DFT results

r2SCAN+rVV10 run on 180° domain wall on the (10-10) plane in wurtzite BeO, zigzag inversion domain boundary IDB* finished: mean bond distance around Be atoms in the domain interior = 1.643 Å, mean bond length d_av of Be in the domain-wall layer = 1.636 Å, mean Be bond length at the transition state for domain-wall motion = 1.627 Å